Computed values

optB86b-vdW on r²SCAN geometries run on NiSi2 in Fm-3m, calcium diffusion by exchange with a vacancy, Si-site substitutional–vacancy pair, vacancy also on the Si site (remark: not checked against measurements; activation energies built on it missed their lab check) finished: migration barrier in all three dimensions = 1.81 eV, highest saddle-point energy for solute jumps, relative to the most stable solute–vacancy pair = 1.81 eV
DFT-r2SCAN run on AlN in P63mc, cleavage through a sheet of Fe on Al sites in the (10-10) plane, wurtzite structure, 1.62 Fe per nm² or 1 per 4 primitive cells of the plane, neutral cell, cut between atomic planes 1.79 Å apart, with Al and N outermost on both sides finished: unrelaxed separation energy at an opening displacement of 0.25 Å = 0.562 J/m2, unrelaxed separation energy at an opening displacement of 0.45 Å = 1.384 J/m2, unrelaxed separation energy at an opening displacement of 0.65 Å = 2.230 J/m2, unrelaxed separation energy at an opening displacement of 0.9 Å = 3.165 J/m2, unrelaxed separation energy at an opening displacement of 1.4 Å = 4.461 J/m2, unrelaxed separation energy at an opening displacement of 2.2 Å = 5.360 J/m2
DFT-r2SCAN run on cubic Y2O3 in Ia-3, vacancy–calcium defect pair (V_O–Ca_Y), defect charge +1, at the Y position coordinated by 6 oxygen atoms at 2.28 Å finished: 2-atom average of the O net atomic charge (Bader) at 2.3 Å from the defect center = -1.48 e, 2-atom average of the O net atomic charge (Bader) at 2.7 Å from the defect center = -1.46 e, 2-atom average of the Y net atomic charge (Bader) at 3.0 Å from the defect center = 2.16 e, atoms-in-molecules (AIM) charge of one yttrium atom 3.3 Å from the defect's center = 2.13 e, 2-atom average of the O net atomic charge (Bader) at 3.4 Å from the defect center = -1.48 e, atoms-in-molecules (AIM) charge of one oxygen atom 3.5 Å from the defect's center = -1.45 e
rev-vdW-DF2 run on adsorbed MoO2Br on the Mo–Si-terminated t-MoSi2(110) surface (t = tetragonal) finished: shortest Mo-Si distance (adsorbate Mo, surface Si) = 2.39 Å, minimum Mo(ads)-Mo(surf) bond distance = 2.94 Å, shortest Br-Mo distance (adsorbate Br, surface Mo) = 2.93 Å, shortest O-Mo distance (adsorbate O, surface Mo) = 2.11 Å, d(Mo–Br) in the adsorbate = 2.63 Å, d(Mo–O) in the adsorbate = 1.84 Å